Calculated properties

1. Mg2Zn11 in Pm-3: r²SCAN reflectivity for light of wavelength 450 nm 80 %, reflectivity for light of wavelength 550 nm 77 %, reflectivity for light of wavelength 633 nm 73 %, reflectivity for light of wavelength 650 nm 73 %